Computed values

Formula, Symmetry, Method, Bulk modulus [GPa]
Hf2SnSb3, P-4m2, HSE06, 96
Zr3GeO8, Pmmm, PBEsol, 209
AgCu, P4/mmm, HSE06, 103
SrMg5, P6/mmm, HSE06, 30